{"compound": "cubic MgCd3Se4", "space_group": "P-43m", "system": "substitutional Bi impurity at the Se site (BiSe), 1 in 16", "method": "vdW-DF-C09", "calculated max. energy gap near E_F [eV]": 0.484, "calculated energy of the lowest unoccupied state relative to the highest occupied state [eV]": 0.000}
{"compound": "orthorhombic MgAg2GaF7", "space_group": "Imma", "system": "substitutional Br impurity at the F site (BrF) (next to 1 Ga), 1 in 28", "method": "DD-r²SCANH", "calculated max. energy gap near E_F [eV]": 5.939, "calculated energy of the lowest unoccupied state relative to the highest occupied state [eV]": 5.939}
{"compound": "SnGe4S2Te3", "space_group": "Cm", "method": "HSE06", "calculated max. energy gap near E_F [eV]": 0.605, "calculated energy of the lowest unoccupied state relative to the highest occupied state [eV]": 0.605}
{"compound": "InAl3As4", "space_group": "I212121", "system": "neutral Li interstitial, 32-atom cell", "method": "HSE06", "calculated max. energy gap near E_F [eV]": 1.982, "calculated energy of the lowest unoccupied state relative to the highest occupied state [eV]": 0.000}